Calculated properties

BO in Pnnm, no. 58 (start: r²SCAN) was studied in GW (G0W0@r2SCAN), where its calculated E_g equals 5.80 eV.
Cs3Li2ScF8 in P-3m1, no. 164 was studied in G0W0 with spin-orbit coupling, where its calculated E_g equals 10.11 eV.
Within HSE06+D3, PbCdTeSe in R3m, no. 160 is found to have a calculated E_g of 0.41 eV.
Within HSE06 hybrid DFT, Ba2HfO4 in I4/mmm, no. 139 is found to have a calculated E_g of 4.86 eV.